When N_Bi in half-Heusler ScNiBi (in the growth environment that most promotes this defect) is calculated with r2SCAN with HSE06 band edges (remark: further charges may be stable), the E_f(q = -1, EF = E_VBM) is 5.45 eV, the E_f(q = -2, EF = E_VBM) is 5.51 eV and the E_f(q = -4, EF = E_VBM) is 6.06 eV.
We ran r²SCAN on Ca8ZnAl2 (space group C2/m, no. 12) and found that its magnetization M is 0.00 μB/atom.
We ran GW (G0W0 from r2SCAN) on BaAg2S2 (space group P-3m1, no. 164) and found that its calculated Eg (direct) is 2.20 eV, its bandgap calculated with spin–orbit coupling (SOC) is 2.19 eV and its calculated smallest same-k valence-to-conduction gap with SOC is 2.19 eV.
When cubic germanium(111) covered by tetragonal dinickel boride (110) is calculated with r2SCAN+rVV10 (remark: this method failed a lab check: work of separation), the work of separation W_sep is 3.36 J m⁻².